At the DFT (r2SCAN) level, the Li_Si defect in tetragonal ordered Ge0.25Si0.75 (P-4m2) (ordered alloy, Wyckoff position 2g with 2 Si and 2 Ge neighbors at an average distance of 2.38 Å) (remark: this charge state isn't settled; may be far off, from a poor partition) shows a net atomic charge of Li from Bader analysis, defect charge state -1 of 0.82 e.